* orthorhombic rhenium molybdenum selenide ReMoSe4 [Cmm2, orthorhombic]: SCAN+rVV10 calculated band gap 0.00 eV
* monoclinic intermetallic CrRu2Rh6 [C2/m, monoclinic]: PBEsol+DMFT largest lasting moment of a d shell in the paramagnet 0.400 μB, largest instantaneous moment of a d shell 2.148 μB, mass enhancement of the quasiparticles 1.241
* trigonal cadmium zinc sulfide Cd2ZnS3 [P3m1, trigonal]: HSE06 calculated band gap 2.33 eV
* monoclinic intermetallic IrCo3 [C2/m, monoclinic]: r2SCAN volume 12.0 Å³ per atom
* rhombohedral RbBrCl2 [R-3m, rhombohedral]: PET-OMAD-S (machine-learned potential) shear modulus (Hill average) 4.98 GPa, Young's modulus (Hill average) 13.11 GPa, elastic constant C11 19.67 GPa, elastic constant C12 10.43 GPa, elastic constant C13 5.13 GPa, elastic constant C33 26.57 GPa
* trigonal PoAsBr [P3m1, trigonal]: TASK calculated band gap 0.52 eV
* monoclinic aluminum tungsten oxide Al2W2O7 [C2/m, monoclinic], at 10 gigapascals: LDA+SOC density of states within about 0.4 eV of the Fermi level 0.108 states/eV per atom
* trigonal titanium molybdenum tantalum oxide TiMoTaO6 [P-31c, trigonal], +3% strain along the [11-20] axis, no transverse cell relaxation: r2SCAN mean distance to the nearest neighbour 2.005 Å, shortest distance from Ta to its first shell of neighbours 1.996 Å, longest distance from Ta to its first shell of neighbours 2.011 Å